DFT results

compound	theory	d(C–O) at the transition state for the bond being cleaved [Å]	ν‡ (magnitude of the imaginary frequency, fixed slab) [cm⁻¹]	transition-state net Bader charge of the adsorbate [e]	zero-point energy contribution to the forward activation barrier [eV]
decomposition of surface-bound CCHCHO to surface-bound CHCHC and oxygen adatom on Ir(111)	rev-vdW-DF2	2.19	303	-1.02	-0.09
decomposition of surface-bound CO to surface-bound carbon and oxygen atoms on nitrogen/titanium-terminated TiN(100)	rev-vdW-DF2	1.95	323	-0.67	-0.04
decomposition of surface-bound CCCH2CH(O)O to surface-bound CCCH2CHO and oxygen adatom on W(110)	rev-vdW-DF2	1.98	329	-2.62	-0.08
the reaction CCHCHC(O)CHC* → CCHCHCCHC* + O* on Rh(111)	rev-vdW-DF2	2.02	344	-1.17	-0.04